tetragonal Zr2Ni2AlBi [I-42d] | r2SCAN shifted to the HSE06 gap + spin-orbit coupling | long-wavelength index of refraction: 4.64 | clamped-ion dielectric permittivity ε(∞): 21.5 | n(589 nm): 4.68 | double refraction at long wavelengths: 0.024 | birefringence at 589 nm: 0.182 | direct absorption onset at α = 1 μm⁻¹: 0.79 eV
tetragonal NiPt15Zn4 [P4/mmm] | r²SCAN | magnitude of the Ni spin magnetic moment with spin-orbit coupling: 0.94 Bohr magnetons
monoclinic BiCuGe2S6 [C2/c] | r²SCAN | effective mass of holes at 9° to the bc-plane normal: 0.78 m_e | b-axis hole effective mass: 1.2 m_e | hole effective mass at 9 degrees from the crystallographic c direction: 1.9 m_e
orthorhombic Fe5Si [Cmmm] | r²SCAN | n(Fe 3d) per atom summed over filled states: 6.8 | occupied Fe 3d band centre relative to EF: -2.57 eV | n(Si 3p) per atom summed over filled states: 3.2 | occupied Si 3p band centre relative to EF: -4.70 eV
orthorhombic NaLi4F6 [Cmcm] | r²SCAN | cell volume per atom: 9.2 A^3/atom
monoclinic Na3CrPu2Se6 [C2/m] | r²SCAN | cell volume per atom: 25.0 A^3/atom
monoclinic NiPSe4 [C2/m] | r2SCAN+rVV10 | modulus of rigidity: 20.9 GPa | modulus of elasticity in tension: 53.8 GPa | negative ratio of transverse to axial strain: 0.29 | ρ: 5.56 g cm⁻³ | hydrostatic bulk modulus: 29.9 GPa | universal anisotropic index: 9.4
hexagonal CaNi3RhC [P6/mmm] | r²SCAN | C-site Vzz: -0.26 ×10²¹ V/m² | quadrupole asymmetry parameter for carbon: 0.00